Q: What does ωB97X-D3(BJ) give for gaseous Ta(NEt)Br3⁻ (doublet, anion of: tribromo(ethylimido)tantalum)?
A: The Ta–N distance is 1.768 Å, the shortest central atom–ligand distance d(Ta–Br) is 2.518 Å, the maximum Ta–Br distance (central atom to ligand) is 2.549 Å, the smallest angle between two Ta–Br bonds at the same Ta atom is 92 °, the widest Br–Ta–Br angle is 116 ° and the smallest angle subtended at tantalum by its bromine and nitrogen neighbours is 108 °.

Q: What does transition-state theory on r2SCAN+rVV10 give for the reaction Ru(PhEt)(Et-chd) → Ru(PhEt)* + Et-chd (with further changes of bonds; Ru(PhEt)(Et-chd) = (1-ethyl-1,4-cyclohexadiene)(ethylbenzene)ruthenium) on a-SiO2 slab with 4.1 surface OH per nm² (1.45 nm² supercell, gas pressure 10 Pa) (remark: this method missed its lab check on sticking probabilities; a higher saddle may lie on the way; a lower path may exist; one patch of a glass that a learned potential made; other bonds change too; the adsorbed and transition states count from slightly different forms of the surface; the products lie above the transition state; the slab has a lower form)?
A: The Arrhenius activation energy of the reaction from the adsorbed state at 250 °C is 1.44 eV, the base-10 logarithm of the Arrhenius A factor for reaction from the adsorbed precursor state in s⁻¹ at 250 °C is 12.8 and the log10 of the surface reaction rate constant relative to the adsorbed state, k in s⁻¹, T = 250 °C is -1.1.

Task: estimate the LDA + Kubo-Greenwood on PBEsol geometries result for vacancies created by randomly removing Ni atoms in cubic NiAl (space group Pm-3m) (Ni-site fraction 24%, overall site fraction 11.8/100, no phonons, direction-averaged) (remark: not checked against measurements).
Answer: residual resistivity ρ0 37.2 μΩ cm and specific residual resistivity of the defects ρ0/c 3.2 μΩ cm per % of sites

Q: What does ωB97M-V//ωB97X-D3(BJ) give for the gas-phase dissociation GaMe(NMe2) → GaMe + NMe2 (remark: not checked against measurements)?
A: The 0 K bond dissociation energy is 1.46 eV.

Q: What does HSE06-D3//r2SCAN+rVV10 give for F2 adsorbate on monoclinic HfO2(001) bearing 7.6 bridging F per nm² from fluorination (non-dissociative adsorption, θ = 0.95 nm⁻²) (remark: not checked against measurements; one of several forms of this termination; the surface is metastable, as it has a lower form; at best metastable, as a reacted form is lower in r2SCAN+rVV10)?
A: The E_ads (negative for stable adsorption) is -0.12 eV.

Q: What does HSE06 on r2SCAN geometries give for a Zn atom (neighbours O at 1.92, 1.96 and 1.98 Å; H at 1.70 Å; nearest metal Ga at 2.88 Å; 1.7 Å from the defect) at an O vacancy holding one H (charge 0; as H on metal; the missing O was bonded to 1 In, 1 Ga and 1 Zn; nearest metals Ga at 1.7 Å, In at 1.8 Å, Zn at 2.1 Å, Ga at 3.5 Å and Zn at 3.6 Å) in amorphous 1:4:1 indium-gallium-zinc oxide (remark: not checked against measurements; a learned potential made the glass; it may ionize in a larger cell; the isotropic part lacks core polarization; this form is never the stable one in HSE06)?
A: The ⁶⁷Zn isotropic hyperfine parameter A_iso is 102 MHz, the principal ⁶⁷Zn hyperfine coupling constant of smallest magnitude is 96.0 MHz, the ⁶⁷Zn hyperfine coupling Ayy (intermediate-magnitude principal value) is 97.0 MHz and the largest-magnitude principal value of the ⁶⁷Zn hyperfine tensor is 114 MHz.

Task: estimate the r2SCAN-D4/SMD//B3LYP-D4 result for the aqueous cleavage of the Si-O bond of Si(CH3)2(OH)-OSi(OH)3 (a cluster model of a low-k organosilicate) by HF2⁻ (3 further explicit waters, etchant at 1 mol/L, direct path with no adduct) (remark: this method missed its lab check; the change with temperature is unreliable; a lower path may exist).
Answer: log10(k_Eyring/s⁻¹) per bond at 80 °C with 1 mol/L etchant 0.0

Q: What does r2SCAN on r2SCAN+rVV10 geometries give for a free-standing (100) film of 6 cation layers cut from monoclinic (P21/c) Hf0.5Zr0.5O2 (Hf and Zr in alternate planes, at -1.5% biaxial strain, bare) (remark: not checked against measurements)?
A: The γ_surf (mean of both faces, relative to the equally strained crystal) is 1.9 J m⁻², the E − E_bulk(monoclinic P21/c, unstrained) is 548.2 meV per cation, the bulk energy change from the unstrained monoclinic (P21/c) phase to the parent crystal at the slab's strain is 26.2 meV per cation and the size of the vacuum-level shift from one face to the other is 0.00 eV.

Task: estimate the r²SCAN result for an O atom (neighbours Ga at 1.96 Å (which has 5 O), Ga at 1.97 Å (5 O), In at 2.21 Å (4 O), In at 2.28 Å (6 O); 3.82 Å from the defect) at an O vacancy holding one H (charge 0; as H on metal; the missing O was bonded to 1 In, 1 Ga and 1 Zn; nearest metals Ga at 1.9 Å, In at 2.0 Å, Zn at 2.3 Å, In at 2.8 Å and Ga at 3.0 Å) in amorphous 3:2:1 indium-gallium-zinc oxide (remark: not checked against measurements; a learned potential made the glass; it may ionize in a larger cell; this form is never the stable one in HSE06).
Answer: oxygen-17 isotropic hyperfine coupling (HFC) -66.8 MHz, ¹⁷O hyperfine coupling Axx (smallest-magnitude principal value) -56.9 MHz, ¹⁷O hyperfine principal value (intermediate in magnitude) -56.9 MHz and ¹⁷O HFC tensor principal value of greatest magnitude -86.7 MHz

Task: estimate the HSE06 result for wurtzite Al0.67Sc0.33N with Ti on 8.33% of the cation sites and C on 8.33% of the anion sites (stress-free, one quasi-random Al28Sc16Ti4C4N44 cell, single domain) (remark: not checked against measurements).
Answer: elastic stiffness coefficient c11 (Voigt notation) 306 GPa, elastic stiffness coefficient c12 (Voigt notation) 156 GPa, elastic stiffness coefficient c13 (Voigt notation) 136 GPa, elastic stiffness coefficient c33 (Voigt notation) 184 GPa and elastic stiffness coefficient c44 (Voigt notation) 110 GPa

Q: What does r2SCAN+rVV10 give for the reaction NH2* → NH* + H* (decomposition of an adsorbed fragment; the group's H moves to a surface N atom that is three or more bonds from its site, and its N atom bonds to a surface Ga atom that is two bonds from its site) at two bonded surface atoms (Ga-NH2 and N-H) on GaN (11-20) surface, otherwise clean (cell cross-section 1.14 nm² parallel to the surface)?
A: The R(H-N) in the transition-state geometry, new bond is 1.15 Å, the R(N-Ga) in the transition-state geometry, new bond is 2.26 Å, the d(N–H) at the TS (bond cleaved) is 1.49 Å and the νi(TS), lower bound is 702 cm-1.

Q: What does r²SCAN give for oxygen vacancy (V_O) close to the interface between amorphous SiO2 and amorphous InGaZnO4 (3.1 Å into the amorphous InGaZnO4 from interface 2, total charge +1, reaction: H in the O vacancy → the vacancy + H on a nearby anion) (remark: one path at one site in one model; not checked against measurements)?
A: The energy barrier from the initial state to the transition state is 0.96 eV.